CaCoSb2 in No. 129, P = 8 GPa by OFR2 -> total magnetic moment per atom 0.14 Bohr magnetons per atom
AgFePd2 in No. 123 by N12 -> total magnetic moment per atom 0.85 Bohr magnetons per atom
CaCrF6 in Fm-3m by vdW-DF-C09 -> total magnetic moment per atom 0.25 Bohr magnetons per atom
GaGeMn6 in No. 187 by PBEsol+SOC -> total magnetic moment per atom 2.29 Bohr magnetons per atom
CaFe3O4 in No. 221, moments aligned ↑↑↓ by PBEsol -> total magnetic moment per atom 0.50 Bohr magnetons per atom
CdNi2 in No. 62 by HSE06 (remark: doubtful: the cell isn't fully relaxed) -> total magnetic moment per atom 0.54 Bohr magnetons per atom
HgMn6Te7 in No. 119, lattice parameters set to HgZn6Te7 values by r2SCAN -> total magnetic moment per atom 2.14 Bohr magnetons per atom
Mn2Pd9Zr in No. 123 by LDA -> total magnetic moment per atom 0.69 Bohr magnetons per atom